DFT results

detailed balance with unit sticking on r²SCAN+rVV10//rev-vdW-DF2 gives CH3N(CH3)CH2C(CH3)O adsorbed on Si-terminated NiSi2(111) (remark: the same calculation in rev-vdW-DF2 missed its lab check on binding energies) a log10 k$_{des}$ (s⁻¹) at 200 °C of -0.7, a log10 k$_{des}$ (s⁻¹) at 300 °C of 3.0 and a log10 k$_{des}$ (s⁻¹) at 400 °C of 5.6.

detailed balance with unit sticking on optB88-vdW//rev-vdW-DF2 gives SiF2 adsorbed on Si-terminated hexagonal MoSi2(10-11) (remark: the same calculation in rev-vdW-DF2 missed its lab check on binding energies) a log10 k$_{des}$ (s⁻¹) at 200 °C of -4.6, a log10 k$_{des}$ (s⁻¹) at 300 °C of -0.9 and a log10 k$_{des}$ (s⁻¹) at 400 °C of 1.7.

detailed balance with unit sticking on RPBE//rev-vdW-DF2 gives the CF$_3$CHO/Rh(211) adsorption system (remark: the same calculation in rev-vdW-DF2 missed its lab check on binding energies) a log10 k$_{des}$ (s⁻¹) at 200 °C of 10.6, a log10 k$_{des}$ (s⁻¹) at 300 °C of 11.8 and a log10 k$_{des}$ (s⁻¹) at 400 °C of 12.7.

detailed balance with unit sticking on r²SCAN+rVV10//rev-vdW-DF2 predicts that the CH$_2$CHOH/Ru(0001) adsorption system (remark: the same calculation in rev-vdW-DF2 missed its lab check on binding energies) has a log10 k$_{des}$ (s⁻¹) at 200 °C of -1.5, a log10 k$_{des}$ (s⁻¹) at 300 °C of 1.9 and a log10 k$_{des}$ (s⁻¹) at 400 °C of 4.2.

detailed balance with unit sticking on rev-vdW-DF2 gives Al(CH3CH(CH2)CH3)3 adsorbed on Al-terminated γ-TiAl(110) (remark: this method missed its lab check on binding energies; some starts fell apart, so it may be short-lived) a log10 k$_{des}$ (s⁻¹) at 200 °C of 8.4, a log10 k$_{des}$ (s⁻¹) at 300 °C of 10.3 and a log10 k$_{des}$ (s⁻¹) at 400 °C of 11.6.

detailed balance with unit sticking on rev-vdW-DF2 predicts that Al(N(CH3)2)2(acac) adsorbed on Al-terminated θ-CuAl2(001) (acac: acetylacetonate) (remark: this method missed its lab check on binding energies) has a log10 k$_{des}$ (s⁻¹) at 200 °C of -7.4, a log10 k$_{des}$ (s⁻¹) at 300 °C of -2.4 and a log10 k$_{des}$ (s⁻¹) at 400 °C of 1.0.

detailed balance with unit sticking on optB88-vdW//rev-vdW-DF2 gives Ta(CH3O)5 adsorbed on Si-terminated TaSi2(10-12) (remark: the same calculation in rev-vdW-DF2 missed its lab check on binding energies) a log10 k$_{des}$ (s⁻¹) at 200 °C of 3.4, a log10 k$_{des}$ (s⁻¹) at 300 °C of 6.6 and a log10 k$_{des}$ (s⁻¹) at 400 °C of 8.7.

detailed balance with unit sticking on r²SCAN+rVV10//rev-vdW-DF2 predicts that the NiO/Ni(111) adsorption system (remark: the same calculation in rev-vdW-DF2 missed its lab check on binding energies) has a log10 k$_{des}$ (s⁻¹) at 200 °C of -31.4, a log10 k$_{des}$ (s⁻¹) at 300 °C of -23.0 and a log10 k$_{des}$ (s⁻¹) at 400 °C of -17.1.

detailed balance with unit sticking on r²SCAN+rVV10//rev-vdW-DF2 gives AlH$_2$Br adsorbate on Al$_3$Ti(110), Al-terminated (remark: the same calculation in rev-vdW-DF2 missed its lab check on binding energies) a log10 k$_{des}$ (s⁻¹) at 200 °C of -5.4, a log10 k$_{des}$ (s⁻¹) at 300 °C of -1.5 and a log10 k$_{des}$ (s⁻¹) at 400 °C of 1.2.

detailed balance with unit sticking on optB88-vdW//rev-vdW-DF2 predicts that Ti(CH3)2Cp2 adsorbed on Si-terminated TiSi(210) (axes b < c < a) (remark: the same calculation in rev-vdW-DF2 missed its lab check on binding energies) has a log10 k$_{des}$ (s⁻¹) at 200 °C of 5.7, a log10 k$_{des}$ (s⁻¹) at 300 °C of 7.8 and a log10 k$_{des}$ (s⁻¹) at 400 °C of 9.2.

detailed balance with unit sticking on rev-vdW-DF2 predicts that the SiH$_2$Br$_2$/Mo(110) adsorption system (remark: this method missed its lab check on binding energies; some starts fell apart, so it may be short-lived) has a log10 k$_{des}$ (s⁻¹) at 200 °C of -12.0, a log10 k$_{des}$ (s⁻¹) at 300 °C of -7.0 and a log10 k$_{des}$ (s⁻¹) at 400 °C of -3.5.

detailed balance with unit sticking on r²SCAN+rVV10//rev-vdW-DF2 gives adsorbed Si(CH$_3$)$_3$(OC(CH$_3$)(CHC(CH$_3$)(O))) on cobalt (0001) (remark: the same calculation in rev-vdW-DF2 missed its lab check on binding energies) a log10 k$_{des}$ (s⁻¹) at 200 °C of -3.4, a log10 k$_{des}$ (s⁻¹) at 300 °C of 0.8 and a log10 k$_{des}$ (s⁻¹) at 400 °C of 3.8.